Simulation summary

SnIrSSe3 (space group Pm) was studied in BEEF-vdW, where its calculated band gap equals 0.0 eV. Ca₃LaPd₄ (space group P4/mmm) was studied in HSE06 hybrid DFT, where its calculated band gap equals 0.0 eV. Within PBEsol+SOC, PuS (space group P63/mmc) (started as NiAs type) is found to have a calculated band gap of 0.0 eV. When PuS (Fm-3m) is measured, the band gap is 0.24 eV. Within r2SCAN meta-GGA, K₂S₃ (space group Cmc2₁) (+2.4% uniaxial strain along [100]) is found to have a calculated band gap of 1.5 eV.